crystal	symmetry	case	theory	remark	result
trigonal Nb$_{2}$Ta$_{3}$MoC$_{3}$	P3m1	-	AM05	doubtful	density of states within about 0.2 eV of the Fermi energy 0.357 states/eV per atom
tetragonal Ag$_{6}$Sc$_{2}$MgCa$_{3}$	I4mm	-	PET-OMAD-S (machine-learned potential)	-	Hill shear modulus 21.56 GPa; Young's modulus E in the Hill approximation 56.99 GPa; highest phonon frequency at q = 0 for the cell used in the calculation 215.7 cm⁻¹; Ca$_{2}$ScAg$_{3}$–Mg$_{2}$ScAg$_{3}$ mixing energy (P4/mmm endmembers as reference) 8.212 meV/atom; isotropic Poisson ratio (VRH) 0.322; longitudinal acoustic velocity (polycrystalline average) 3.795 km s⁻¹
Zr4PtGa	I422	-	DFT (PBEsol)	-	ρ$_{0λ}$ within the basal plane 25.85 10⁻¹⁶ Ω m²; product of resistivity and electron mean free path along the c direction 11.42 10⁻¹⁶ Ω m²; isotropic Poisson ratio (VRH) 0.406; longitudinal acoustic velocity (polycrystalline average) 4.349 km s⁻¹; polycrystalline shear wave velocity 1.727 km s⁻¹; Debye temperature from elastic wave velocities 215.9 K
orthorhombic Hg$_{6}$S$_{5}$Se	Pmm2	-	DFT (PBEsol)	without LO-TO splitting	highest Γ-point phonon frequency 275 cm⁻¹
orthorhombic Fe$_{3}$Ru$_{3}$ZrHf$_{2}$Si$_{3}$	Imm2	-	DFT (PBEsol)	doubtful: the gap is so narrow that the bands may be inverted	electron band mass 0.48 m_0
Cd2Hg5Te7	R3m	-	MACE-MPA-0 (machine-learned potential)	-	Hill shear modulus 13.67 GPa; Young's modulus E in the Hill approximation 36.41 GPa; elastic modulus C$_{11}$ 59.37 GPa; elastic modulus C$_{12}$ 27.31 GPa; elastic modulus C$_{13}$ 22.48 GPa; elastic modulus C$_{33}$ 61.93 GPa
Ba3SrHf2S8	C2	-	rev-vdW-DF2	doubtful	electron band mass 1.79 m_0
tetragonal Co$_{2}$SrGe$_{2}$	I4/mmm	-	r2SCAN+rVV10	-	mean atomic volume 17.2 Å³/atom
Ta3MoRu4Au4	Imm2	-	vdW-DF-C09	-	density of states within about 0.4 eV of the Fermi energy 0.621 states/eV per atom
trigonal Ga$_{2}$Ag$_{2}$LaSr	P$\bar{3}$m1	-	DFT-LDA	doubtful: it includes the strain energy of another functional's geometry	ΔH$_{f}$ -0.41 eV per atom
Na4RaP2	R-3m	-1% uniaxial strain along [1-100]	hybrid DFT (HSE06)	-	calculated energy gap 1.34 eV
Zn4AuCu	P4/mmm	on the lattice of Pd4AuCu	vdW-DF2	-	density of states within about 0.2 eV of the Fermi energy 0.238 states/eV per atom